Computed values

CoO2 in C2/m
functional: r²SCAN+U
nearest-neighbour bond length d(Co–O): 1.80 Å

Hf₄Rh₅Sc in P4/mmm, No. 123
functional: r2SCAN meta-GGA
mean net atomic charge of Sc from Bader analysis: 1.58 e
mean net atomic charge of Hf from Bader analysis: 1.63 e
mean net atomic charge of Rh from Bader analysis: -1.62 e

Ac₂BiK₃S₆ in C2/m, No. 12
functional: r²SCAN+rVV10
potassium 3p occupation number per atom: 6.0
centre of gravity of the occupied K 3p states with respect to the top of the valence band: -12.53 eV
bismuth 6s occupation number per atom: 2.0
centre of gravity of the occupied Bi 6s states with respect to the top of the valence band: -9.11 eV
bismuth 6p occupation number per atom: 2.1
actinium 6d occupation number per atom: 1.8

C₁₀H₈CoN₂O₆V₂ in P-1, No. 2
functional: r²SCAN+rVV10
maximum spin moment within an atomic sphere: 2.45 μ_B

CrMoSe₄ in P-6m2, No. 187
functional: r²SCAN+rVV10
remark: metallic, and in good metals electrons carry most of the heat
Pugh's ductility index (B/G): 1.88
longitudinal elastic wave velocity (v_l): 3.42 km s⁻¹
transverse speed of sound: 1.91 km s⁻¹
v_m: 2.13 km s⁻¹
Θ_D: 231 K
minimum lattice contribution to the thermal conductivity: 0.54 W m-1 K-1

CdF₆Li₂Ni in R3, No. 146
functional: r²SCAN+U
cadmium 4d occupation number per atom: 9.9
centre of gravity of the occupied Cd 4d states with respect to the top of the valence band: -5.50 eV
nickel 3d occupation number per atom: 8.1
centre of gravity of the occupied Ni 3d states with respect to the top of the valence band: -1.40 eV
fluorine 2p occupation number per atom: 5.8
centre of gravity of the occupied F 2p states with respect to the top of the valence band: -2.62 eV

Li₂NpO₆Sc in R3, No. 146
functional: r2SCAN meta-GGA
hole effective mass in the ab plane: 2.5 m_e
m*_h,∥c: 2.4 m_e

InNi₆Si in P4/mmm, No. 123
functional: r2SCAN meta-GGA
stiffness coefficient c11: 270 GPa
stiffness coefficient c12: 161 GPa
stiffness coefficient c13: 167 GPa
stiffness coefficient c33: 259 GPa
stiffness coefficient c44: 115 GPa
stiffness coefficient c66: 120 GPa